crystal; space group; case; method; Zn-O bond length (most elongated bond of this type) under a shear strain of 35% [angstrom]; Zn-O bond length (most elongated bond of this type) under a shear strain of 36.8% [angstrom]; Zn-O bond length (most elongated bond of this type) under a shear strain of 38.5% [angstrom]
ZnO; P63mc; wurtzite structure, under a constant hydrostatic tension of 2 GPa, in shear on (0001) along [1-100], other stresses relaxed, stress and strain counted from the hydrostatic state; r2SCAN meta-GGA; 2.089; 2.118; 2.162